Computed values

When the gas-phase dissociative ionization e⁻ + OsH4 → OsH3⁺ + H + 2 e⁻ is calculated with CCSD(T)//ωB97X-D3(BJ) (remark: not checked against measurements), the thermochemical threshold energy at 0 K is 11.39 eV.
We ran ωB97M-V//ωB97X-D3(BJ) on the gas-phase dissociative ionization e⁻ + IrCp(CO) → Ir(CO) + Cp⁺ + 2 e⁻ (remark: not checked against measurements; a ground state's spin is unsure) and found that its thermochemical threshold energy at 0 K is 11.49 eV.
When the gas-phase ion-pair formation e⁻ + GaH3(C2H4) → GaH3⁻ + C2H4⁺ + e⁻ is calculated with CCSD(T)//ωB97X-D3(BJ) (remark: not checked against measurements), the thermochemical threshold energy at 0 K is 10.50 eV.
When ion-pair production in the gas phase (e + Pt(CO)2 → CO⁺ + Pt(CO)⁻ + e) is calculated with B2GP-PLYP-D3(BJ)//ωB97X-D3(BJ) (remark: not checked against measurements), the thermochemical threshold energy at 0 K is 14.97 eV.
When the gas-phase ion-pair formation e⁻ + InMe2(OiPr) → InMe2⁺ + OiPr⁻ + e⁻ is calculated with ωB97M-V//ωB97X-D3(BJ) (remark: not checked against measurements), the thermochemical threshold energy at 0 K is 7.55 eV.
We ran r2SCAN-D4//ωB97X-D3(BJ) on the gas-phase ion-pair formation e⁻ + AlMe(NCO) → Al(NCO)⁺ + CH3⁻ + e⁻ (remark: not checked against measurements) and found that its thermochemical threshold energy at 0 K is 10.63 eV.
We ran ωB97M-V//ωB97X-D3(BJ) on the gas-phase dissociative electron attachment e⁻ + AlMe2(OAc) → AlMe(OAc) + CH3⁻ (remark: not checked against measurements) and found that its thermochemical threshold energy at 0 K is 3.77 eV.
We ran CCSD(T)//ωB97X-D3(BJ) on the reaction RhF4(g) + e⁻ → RhF3⁺(g) + F(g) + 2e⁻ (remark: not checked against measurements; a ground state's spin is unsure) and found that its thermochemical threshold energy at 0 K is 14.24 eV.
When the gas-phase dissociative electron attachment e⁻ + RuCpCl(CO) → RuCl(CO)⁻ + Cp is calculated with ωB97M-V//ωB97X-D3(BJ) (remark: not checked against measurements), the thermochemical threshold energy at 0 K is 1.61 eV.
We ran r2SCAN-D4//ωB97X-D3(BJ) on the gas-phase dissociative electron attachment e⁻ + BHEt2 → BHEt + C2H5⁻ (remark: not checked against measurements) and found that its thermochemical threshold energy at 0 K is 4.38 eV.
When the gas-phase ion-pair formation e⁻ + SiHF2Cl → SiHFCl⁺ + F⁻ + e⁻ is calculated with CCSD(T)//ωB97X-D3(BJ) (remark: not checked against measurements), the thermochemical threshold energy at 0 K is 11.55 eV.
We ran B2GP-PLYP-D3(BJ)//ωB97X-D3(BJ) on the gas-phase dissociative electron attachment e⁻ + AlH3(AsH3) → AlH2(AsH3)⁻ + H (remark: not checked against measurements) and found that its thermochemical threshold energy at 0 K is 2.71 eV.
When the gas-phase ion-pair formation e⁻ + Rh(C5Me5)(CO)2 → Rh(C5Me5)(CO)⁻ + CO⁺ + e⁻ is calculated with ωB97M-V//ωB97X-D3(BJ) (remark: not checked against measurements), the thermochemical threshold energy at 0 K is 15.14 eV.
We ran CCSD(T)//ωB97X-D3(BJ) on the loss of O⁻ from PO2 on gas-phase electron attachment to leave neutral PO (remark: not checked against measurements) and found that its thermochemical threshold energy at 0 K is 3.71 eV.
When gas-phase ion-pair production with cation rearrangement (e⁻ + (CF3)2CHOH → CF3CH(O)CF3⁺ + H⁻ + e⁻) (parent molecule: hexafluoroisopropanol) is calculated with ωB97M-V//ωB97X-D3(BJ) (remark: not checked against measurements), the thermochemical threshold energy at 0 K is 11.96 eV.
We ran ωB97M-V//ωB97X-D3(BJ) on the gas-phase dissociative ionization e⁻ + Ir(iPr-amd)(CO)2 → Ir(CO)2⁺ + iPr-amd + 2 e⁻ (iPr-amd: N,N'-diisopropylacetamidinato) (remark: not checked against measurements; a ground state's spin is unsure) and found that its thermochemical threshold energy at 0 K is 12.84 eV.